First-principles data

- Si(111):H with one H per top Si, etch step (*Si)3SiH + HF(g) + H2O(g) → (*Si)3SiF + H2(g) + H2O(g) (HF replacing H, with H2O as the proton's relay), 1.15 nm² cell: ωB97M-V//r2SCAN+rVV10 with a CCSD(T) cluster correction (remark: r2SCAN+rVV10 missed its lab check on barriers) intrinsic activation energy (relative to the adsorbed reactant) 1.52 eV, ETS relative to the separated reactants 0.93 eV, reverse barrier height referenced to the adsorbed products 2.11 eV
- α-cristobalite SiO2(101) with 4.9 single silanols per nm², reaction O-H* + SiMe3(OMe) + H2O → O-SiMe3* + MeOH + H2O (first ligand exchange), 1.63 nm² cell: RPBE//r2SCAN+rVV10 (remark: r2SCAN+rVV10 missed its lab check on barriers) activation barrier from the adsorbed state 1.71 eV, TS energy vs. separated reactants 1.35 eV, Eb,rev referenced to the adsorbed products 1.68 eV